{"formula": "CeZnPN", "sg": "R-3m", "xc": "r2SCAN shifted to the HSE06 gap", "refractive index at long wavelengths": 3.60, "electronic permittivity": 13.0, "refractive index at 589 nm": 4.74, "birefringence at long wavelengths": 0.271, "birefringence at 589 nm": 0.807, "onset of direct absorption at 1 per μm [eV]": 1.42}
{"formula": "ZrTi2Ni6", "sg": "P-1", "xc": "DFT-r2SCAN", "plasma frequency [eV]": 3.77, "rms Fermi velocity [×10⁵ m/s]": 3.45, "resistivity times mean free path [×10⁻¹⁶ Ω m²]": 13.1, "lowest plasma frequency [eV]": 2.91, "highest plasma frequency [eV]": 4.21, "resistivity times mean free path along best axis [×10⁻¹⁶ Ω m²]": 10.4}
{"formula": "Pd8Ge2P", "sg": "C2/m", "xc": "DFT-r2SCAN", "remark": "metallic, and in good metals electrons carry most of the heat", "bulk over shear modulus": 4.71, "longitudinal sound speed [km/s]": 4.52, "transverse sound speed [km/s]": 1.84, "mean sound speed [km/s]": 2.08, "Debye temperature [K]": 252, "minimum lattice thermal conductivity [W/(m K)]": 0.75}
{"formula": "La6InSb2Te3", "sg": "C2/m", "xc": "r2SCAN+rVV10", "electrons per atom (filled shells, In 5p)": 2.3, "band centre from the Fermi level (filled shells, In 5p) [eV]": -0.70, "electrons per atom (filled shells, Sb 5s)": 1.5, "band centre from the Fermi level (filled shells, Sb 5s) [eV]": -9.16, "electrons per atom (filled shells, Sb 5p)": 3.7, "band centre from the Fermi level (filled shells, Sb 5p) [eV]": -2.30}